Simulation summary

With HSE06-D3(BJ)//r²SCAN+rVV10, we obtain for the reaction NH3(g) → NH2* + H* (dissociative adsorption) at the two atoms of one dimer (bare As and bare As) on clean GaAs(001)-c(4×4)β (the dimer is the middle one of its block, 1.28 nm² cell) (remark: r2SCAN+rVV10 missed its lab check on barriers; other bonds change too) a reverse barrier of 0.56 eV. Calculations on a near-interface Si dangling bond with three Si back-bonds at Al₂O₃/Si(001) (0.5 Å into the Si from interface 2, the lower (001) face of Si against Al2O3, total charge 0, reaction: among the atoms of Si-Cl + H2O, a step that breaks Si-Cl, Al-O and O-H and forms Si-O, Al-Cl and O-H) with HSE06 (remark: one path at one site in one model; a more direct path may be much lower; more than one step, with one saddle converged; the products have a lower arrangement; not checked against measurements) yield a reverse barrier of 1.04 eV. With rev-vdW-DF2//r²SCAN+rVV10, we obtain for the etch step (*N)2(*NH)SiF + HF(g) + NH3(g) → (*N)2SiF2 + *NH2 + NH3(g) (HF breaking the Si-N back bond (to *NH), with NH3 as the proton's relay) on a-Si₃N₄ with 4.3 NH₂/nm² and 4.3 NH/nm² (fourfold-coordinated Si, initially 1.61 Å from F and 1.70/1.78/1.82 Å from its N neighbors, 1.70 Å bond dissociates, 1.16 nm² simulation cell) (remark: r2SCAN+rVV10 missed its lab check on barriers; a barrierless path may exist; a higher saddle may lie on the way; its edge-sharing tetrahedra may be unusually reactive; one patch of a glass that a learned potential made; one site of one small amorphous model; other bonds change too; the saddle covers only a later part of the step; the saddle covers only part of the step; the saddle may be that of another motion; the surface is metastable, as it has a lower form) a reverse barrier (from the adsorbed products) of 0.06 eV. Calculations on the reaction B-O-H* + InMe3 → B-O-InMe2* + CH4 (next cycle's ligand exchange; following O-H* + BCl3 → O-BCl2* + HCl and then O-BCl2* + H2O → O-BCl(OH)* + HCl and then O-BCl(OH)* + H2O → O-B(OH)2* + HCl; the grafted B is bonded to one O of the surface) on α-cristobalite SiO₂(101) at a hydroxyl coverage of 4.9 nm⁻² (one OH per silanol Si) (A_cell = 1.63 nm²) with rev-vdW-DF2//r²SCAN+rVV10 (remark: r2SCAN+rVV10 missed its lab check on barriers; other bonds change too) yield a reverse barrier (from the adsorbed products) of 1.51 eV. With r²SCAN+rVV10, we obtain for the etch step (*NH)2(*O)Si(OH) + HF(g) + HF(g) → (*NH)2(*O)SiF + HF(g) + H2O(g) (HF replacing OH, with a second HF as the proton's relay) on amorphous Si₂N₂O with NH₂, OH and NH surface densities of 1.7, 3.4 and 3.4 nm⁻², respectively (Si center, neighbors before reaction O (1.62 Å), O (1.66 Å), N (1.70 Å) and N (1.73 Å), scission of the 1.62 Å bond, 1.18 nm² cell) (remark: this method missed its lab check on barriers; a higher saddle may lie on the way; its edge-sharing tetrahedra may be unusually reactive; one patch of a glass that a learned potential made; one site of one small amorphous model; the saddle covers only a later part of the step; the saddle covers only part of the step; the surface is metastable, as it has a lower form) a reverse barrier (from the adsorbed products) of 0.94 eV.